Task: estimate the r2SCAN result for a neutral S vacancy (next to 3 Sc and 3 Zr) in Sc2ZrS3 in P63/mmc (36-atom cell, from the pure elements).
Answer: formation energy 3.88 eV

Q: What does HISS give for the (110) surface of La3Cu2Zn in P4/mmm (5.1 Å film) (remark: doubtful)?
A: The density of states within about 0.2 eV of the Fermi level is 0.893 states/eV per atom.

Q: What does LDA give for Ti4MoRh11 in Amm2 (close pair) (remark: doubtful: it includes the strain energy of another functional's geometry)?
A: The interaction energy of the pair (negative for attraction) is 0.056 eV.

Q: What does r2SCAN give for the (110) surface of CaYAuSn in F-43m (10.3 Å film)?
A: The surface energy is 0.73 J/m².

Q: What does r2SCAN+D3(BJ) give for a Vac_Te× center (site 2 of 2) in Hf3PtS4Te4 in P2/m (24 atoms per supercell, pure elements as reference)?
A: The formation energy is 2.81 eV.

Q: What does r2SCAN give for TaVMo in P4/nmm?
A: The lattice constant a is 3.146 Å, the lattice constant c is 9.471 Å, the density is 11.62 g/cm³, the mean distance to the nearest neighbour is 2.681 Å and the shortest distance between two atoms is 2.647 Å.

Task: estimate the r2SCAN result for a Sb_Pt center in Cr3Si-type V3Pt (1-in-8 replacement).
Answer: substitution energy 0.98 eV

Q: What does TPSSh give for an Ag_Si center (site 2 of 3) in open-framework Si (Si24) (1-in-36 replacement) (remark: doubtful)?
A: The net spin moment of the cell is 0.500 μB and the largest spin moment on one atom is 0.057 μB.

Task: estimate the PBEsol result for the (110) facet of quaternary Heusler TiFeCoSn (4.2 Å thick).
Answer: surface energy 1.85 J/m²

Q: What does PBEsol give for an Ir_Al center in B20 PtAl (1-in-32 replacement)?
A: The substitution energy is 3.32 eV.

Task: estimate the PBEsol result for a Cu_Au center in Mg2Y3Au2AgIn in Cm (1-in-6 replacement).
Answer: substitution energy 1.48 eV

Q: What does PBEsol give for an As_P× center in Ga4PAs2Sb in Amm2 (cell size N_atoms = 32)?
A: The computed gap between filled and empty levels is 0.000 eV.

Q: What does PBEsol give for a (100) film of YNi2Zn4 (about 10 Å thick (on the ordered crystal's own axes), with Hg for the outermost Zn) (remark: doubtful)?
A: The density of states within about 0.2 eV of the Fermi level is 0.678 states/eV per atom.

Q: What does rVV10 give for Mg2SeI2 in P-3m1?
A: The elastic constant C44 is 7.96 GPa and the Poisson's ratio (Hill average) is 0.272.

Task: estimate the r2SCAN result for Cd substituting for In in Rh2PtIn in I4/mmm (1 in 8).
Answer: lattice constant a 4.026 Å, lattice constant c 7.629 Å, mean distance from the doped site to its 12 nearest neighbours 2.802 Å and change in volume per atom -0.134 %

Task: estimate the r2SCAN result for the (001) facet of BaCuSnSb in Cmcm (12.0 Å thick).
Answer: mean distance to the nearest neighbour 2.831 Å, distance between the film's outermost nuclei 9.773 Å and shortest distance between two atoms 2.572 Å